DFT results

We ran PBEsol on rescaled r²SCAN geometries on a freestanding (111) thin film (t = 1.84 nm) of CoSi₂ (space group Fm3̄m) (18 atomic layers, Si termination top and bottom, bulk-truncated d12(Si–Co) = 0.77 Å, ordered O adatoms (8.2 nm⁻²) on the top face only, 300 K, I ∥ [12̄1]) (remark: not checked against measurements) and found that its Sharvin conductance per width GSh/W at a Fermi-level offset of -0.2 eV is 18.6 G₀/nm, its Sharvin conductance per width GSh/W at a Fermi-level offset of -0.1 eV is 17.8 G₀/nm, its Sharvin conductance per width GSh/W at a Fermi-level offset of +0.1 eV is 16.9 G₀/nm and its Sharvin conductance per width GSh/W at a Fermi-level offset of +0.2 eV is 15.7 G₀/nm.

When diffusion of interstitial oxygen in TiAl (space group P4/mmm) (direction of maximum diffusivity, only weakly anisotropic, in 1 bar O₂, extrapolated from the dilute limit ignoring compound formation) is calculated with r²SCAN+rVV10 + harmonic transition-state theory on rescaled r²SCAN geometries and vibrations (remark: not checked against measurements; run without spin, though r2SCAN would give the crystal moments; a lower path may have been missed; reaching this path from the most stable site may cost more; beyond the dilute limit, so only a formal value), the log₁₀[Φ/(atoms m⁻¹ s⁻¹)] at 100 °C is 50.9, the log₁₀[Φ/(atoms m⁻¹ s⁻¹)] at 400 °C is 36.3 and the log₁₀[Φ/(atoms m⁻¹ s⁻¹)] at 800 °C is 29.6.

When randomly placed Ge atoms on Si sites in NiSi2 (space group Fm-3m) (5.8 per 100 lattice sites, or 9% of the Si sites) is calculated with LDA on PBEsol geometries, the Fermi-level DOS per atom is 0.32 states/(eV atom).

When cobalt (0001) substrate carrying an adsorbed layer of atomic boron (periodic surface cell of 0.85 square nanometres) is calculated with RPBE//rev-vdW-DF2 (remark: not checked against measurements; lies above a mixture of thinner and denser layers in rev-vdW-DF2; may be far too high, as forms that rebuild the surface were set aside), the E_f per adsorbate at 12.9 nm⁻² (average, referenced to BH₃(g) and H₂(g)) is -0.82 eV.